Calculated properties

| compound | symmetry | case | functional | remark | result |
|---|---|---|---|---|---|
| SiC adsorbed on Ni-terminated δ-Ni2Si(100) (axes b < a < c) | - | - | optB88-vdW//rev-vdW-DF2 | the same calculation in rev-vdW-DF2 missed its lab check; the surface itself rearranges | ΔE_form with CH4, SiH4 and H2 gases as the energy reference 2.06 eV |
| β-Si3N4(0001) with surface densities of 6.0 nm⁻² for NH2 and 6.0 nm⁻² for NH | - | gain peak (mostly the N-H stretch of hydrogen-bonded NH2 bonded to Hf and Si) in the infrared difference spectrum (after less before, reacting groups only, field normal to the surface, 20 cm-1 line width) of the step N-H* + Hf(OMe)4 → N-Hf(OMe)3* + MeOH, lateral cell size 1.5 nm² | r2SCAN+rVV10 | such values missed their lab check in r2SCAN+rVV10; the product may have lower forms | harm. freq. 3334 1/cm |
| a free-standing (001) film of 6 cation layers cut from polar orthorhombic (Pca21) HfO2 | - | polar axis c, with 2 NH3 taken up on each face per 26 Å² cell, faces named by its polarization as cut | r2SCAN+rVV10 | not checked against measurements; the film left that phase as it relaxed, and what it became depends on the search | distance between cation planes 1 and 2, counting from the positively polarised side 2.264 angstrom; distance between cation planes 2 and 3, counting from the positively polarised side 2.823 angstrom; distance between cation planes 3 and 4, counting from the positively polarised side 2.288 angstrom; distance between cation planes 4 and 5, counting from the positively polarised side 2.823 angstrom; distance between cation planes 5 and 6, counting from the positively polarised side 2.264 angstrom |
| gaseous Co(SiH3)(CO)⁺ | - | doublet, cation of: carbonyl(silyl)cobalt | ωB97X-D3(BJ) | - | Hirshfeld partial charge on cobalt 0.35 e; summed Hirshfeld charge of the atoms in the silyl ligand 0.45 e; charge on the carbonyl ligand from Hirshfeld population analysis 0.20 e; Co Hirshfeld spin population 1.42; Hirshfeld spin population (N_α − N_β) of the SiH₃ moiety -0.37; Hirshfeld spin on the bound CO -0.05 |
| PZT 50/50 | R3m | Hf at the Pb position (Hf_Pb), at the 3a Wyckoff position, CN = 9 (O), d_avg = 2.77 Å, growth conditions most favourable for incorporation, Δμ(Hf) = -6.42 eV, Δμ(Pb) = 0 eV, zero = pure element | r2SCAN with HSE06 band edges | a lower state may be missing; not checked against measurements | formation energy at the VBM for charge state +2 -2.13 eV; defect formation enthalpy with the Fermi energy at midgap 1.75 eV |
| gas-phase dissociative electron attachment e⁻ + Mo(OEt) → Mo + OEt⁻ | - | - | r2SCAN-D4//ωB97X-D3(BJ) | not checked against measurements | thermochemical onset at 0 K 1.41 eV |
| isolated Cu adatom on Cu(100) with 0.25 ML of Zn substituted into the surface layer | - | - | r2SCAN+rVV10 | the added element's arrangement is assumed | d_TS(ad–Cu), shortest, lowest-barrier hop 2.28 angstrom; perpendicular height at the transition state for the most favourable hop, referenced to the clean surface's highest atom 1.83 angstrom; Bader charge at the saddle point of the lowest-barrier hop -0.04 e; adatom spin moment magnitude (Hirshfeld) at the lowest-barrier hopping saddle point 0.00 μ_B |
| gaseous RuOBr3⁺ | - | triplet, cation of: tribromooxoruthenium | B2GP-PLYP-D3(BJ)//ωB97X-D3(BJ) | the singlet is spin-contaminated, so the true gap is probably about twice this | electronic energy of the singlet state with respect to the triplet state 0.05 eV |